Simulation summary

compound, symmetry, system, functional, remark, result
monoclinic La₄PAsSb₂, P2/m, +0.5% uniaxial strain along [001], PET-OMat-S (machine-learned potential), without LO-TO splitting, highest phonon wavenumber at q = 0 (without LO–TO splitting) 198 1/cm
rhombohedral SrAlInSnO₆, R3, -2% biaxial strain in the (11-20) plane, DFT-PBEsol, -, atomic volume 14 A^3/atom
orthorhombic RbCsO₆, Cmmm, -, AM05, -, density of states within about 0.2 eV of the Fermi energy 1.553 states/eV per atom
monoclinic InAl₃N₄, Pm, -, DFT-PBEsol, -, reciprocal of the direction-averaged inverse hole effective mass 0.695 mₑ; G_VRH 96.16 GPa; VRH-averaged elastic modulus E 245.3 GPa; Poisson's ratio (Voigt–Reuss–Hill average) 0.276; Vickers hardness (empirical model) 14.52 GPa